rev-vdW-DF2 run on Ti(N(CH3)2)2(HCl)(NH2) adsorbed on N/Ti-terminated TiN(100) (remark: some starts fell apart, so it may be short-lived) finished: shortest bond from adsorbate Ti to surface N = 1.95 Å, shortest bond from adsorbate Ti to surface Ti = 2.90 Å, shortest bond from adsorbate N to surface Ti = 2.20 Å, longest Ti-N bond length within the adsorbate = 2.17 Å, longest C-N bond length within the adsorbate = 1.47 Å, Ti-Cl bond length within the adsorbate = 2.77 Å